Simulation summary

- Zr4Rh4In3Ga (space group Imm2): hybrid DFT (HSE06) (remark: doubtful: it includes the strain energy of another functional's geometry) mixing enthalpy with respect to P-6m2 ZrRhGa and P-6m2 ZrRhIn 6.884 meV/atom